First-principles data

Within DFT (PBEsol), monoclinic Cd10 S1 Se1 Te8 (Pm) is found to have a formation energy from the elements of -0.4 eV atom⁻¹.

Within DFT (r2SCAN), orthorhombic As1 In3 P2 (C222₁) (remark: doubtful: it includes the strain energy of another functional's geometry) is found to have a formation energy from the elements of -0.4 eV atom⁻¹.

trigonal Cl6 Li1 Rb2 Rh1 (P3̄m1) was studied in DFT (r2SCAN) (remark: doubtful: it includes the strain energy of another functional's geometry), where its formation energy from the elements equals -1.7 eV atom⁻¹.

Within DFT (PBE), monoclinic ordered Hf₀.₅Zr₀.₅O₂ (P2₁/m) is found to have a formation energy from the elements of -3.4 eV atom⁻¹.